{"formula": "corundum (Al₂O₃)", "case": "silicon substituting for aluminum neighboring the oxygen vacancy, charge 0, spin 1/2, about C1 symmetry, nucleus: Al with 5 O at 1.85 to 2.00 Å, 3.48 Å from the atom with the most spin", "xc": "DD-PBE0 on HSE06 geometries", "remark": "this charge is never the stable one", "²⁷Al quadrupolar coupling constant [MHz]": -3.14, "Voronoi atomic spin population ρ [electrons]": 0.166}